First-principles data

WC run on Mg2Al3InTe8 [Pm] (remark: doubtful: it includes the strain energy of another functional's geometry) finished: excess enthalpy over a mechanical mixture of Ama2 MgAl₂Te₄ and Ama2 MgIn₂Te₄ = 3.060 meV/atom